{"formula": "ZnCdMg4Se6", "sg": "P2/m", "case": "neutral Cd vacancy (V_Cd), vs. pure elements, 48 atoms/cell", "xc": "DFT-HSE06", "remark": "doubtful: it includes the strain energy of another functional's geometry", "formation enthalpy [eV]": 3.48}
{"formula": "Zr2NbAg", "case": "(110) film, about 7 Å thick, with Li for the outermost Ag", "xc": "DFT (LDA)", "E_vac − EF [eV]": 3.74}
{"formula": "AlV2", "sg": "I4/mmm", "xc": "DFT-r2SCAN", "cell volume per atom [Å3/atom]": 14.0}
{"formula": "CuAl2-type dichromium boride", "xc": "DFT-PBEsol", "electronic density of states near the Fermi level (within about 0.4 eV) [states/eV per atom]": 0.818}
{"formula": "cinnabar (mercuric sulfide)", "sg": "P3_221", "case": "Si on the Hg site (Si_Hg), 1 of 12 replaced", "xc": "PET-OMat-S (machine-learned potential)", "remark": "doubtful: it includes the strain energy of another functional's geometry", "substitutional energy [eV]": 1.01}
{"formula": "NiHfGe2", "sg": "P4/nmm", "case": "neutral Hf antisite on the Ni site (Hf_Ni), vs. pure elements, 32 atoms/cell", "xc": "MACE-MPA-0 (machine-learned potential)", "formation enthalpy [eV]": 1.36}
{"formula": "bridgmanite (magnesium metasilicate)", "case": "Cu on the Mg site (Cu_Mg), 1 of 8 replaced", "xc": "DFT-PBEsol", "substitutional energy [eV]": 5.51}
{"formula": "CaNiGa2", "sg": "Cmcm", "xc": "r2SCAN+rVV10", "electronic density of states near the Fermi level (within about 0.2 eV) [states/eV per atom]": 0.434}
{"formula": "Pt2Ni3Ru", "sg": "Amm2", "xc": "DFT-r2SCAN", "crystallographic density Dx [g/cm3]": 14.23, "nearest-neighbor distance averaged over all atoms [angstrom]": 2.556, "unit-cell parameter a [angstrom]": 4.332, "lattice parameter b [angstrom]": 2.662, "lattice parameter c [angstrom]": 13.50, "mean Ni–neighbor distance (12 nearest neighbors) [angstrom]": 2.630}
{"formula": "Hf2AgZn2", "sg": "P4/mbm", "case": "neutral Hf vacancy, 30-atom cell, from the pure elements", "xc": "DFT-r2SCAN", "formation enthalpy [eV]": 2.90}
{"formula": "Ga11Ti5", "sg": "P4mm", "case": "Nb on the Ti site (Nb_Ti) (site 5 of 5), Nb doping level: 10%", "xc": "DFT-r2SCAN", "unit-cell parameter a [angstrom]": 3.860, "lattice parameter c [angstrom]": 16.55, "average distance from the dopant site to its 12 nearest neighbors [angstrom]": 2.835, "ΔV/V (per-atom volumes) [%]": 0.158}
{"formula": "InZnPt (110)", "sg": "F-43m", "case": "film thickness 4.3 Å", "xc": "TM", "remark": "doubtful: it includes the strain energy of another functional's geometry", "surface energy [J m⁻²]": 1.14}
{"formula": "PdFr2Br6 (111)", "sg": "Fm-3m", "case": "film thickness 18.6 Å", "xc": "DFT-HSE06", "IP [eV]": 6.82}
{"formula": "Mg2SeTe", "sg": "R3m", "case": "Bi on the Se site (Bi_Se), 1 of 16 replaced", "xc": "DFT-r2SCAN", "unit-cell parameter a [angstrom]": 4.410, "lattice parameter c [angstrom]": 21.52, "average distance from the dopant site to its 4 nearest neighbors [angstrom]": 2.885, "ΔV/V (per-atom volumes) [%]": 1.073}
{"formula": "ThSi2-type YSi2", "sg": "I41/amd", "case": "Re substituting for Si, 1 in 20", "xc": "DFT-r2SCAN", "electronic density of states near the Fermi level (within about 0.4 eV) [states/eV per atom]": 0.427}
{"formula": "Co9WTa2", "sg": "P-3m1", "xc": "PET-OMat-S (machine-learned potential)", "bulk modulus K [GPa]": 230}